When InSbS2 (space group R3m) (+1.5% biaxial strain in the (0001) plane) is calculated with HSE, the effective mass of electrons is 0.67 m_0.
We ran EAM (force field) on TiPt$_{3}$Ag$_{2}$ (space group Cmmm) (remark: doubtful: it relaxed to a cell whose proportions differ from the given one's by over 8%; without LO-TO splitting) and found that its highest phonon wavenumber at q = 0 (without LO–TO splitting) is 247 cm^-1.
When V$_{2}$Zr$_{2}$S$_{5}$Se$_{3}$ (space group Pm) is calculated with r2SCAN+D3(BJ) (remark: doubtful: it includes the strain energy of another functional's geometry), the formation energy is -1.30 eV atom⁻¹.
When barium squarate (space group I4$_{1}$/amd) is calculated with r²SCAN (remark: doubtful), the hole eff. mass (directional harmonic avg.) is 2.703 m_0.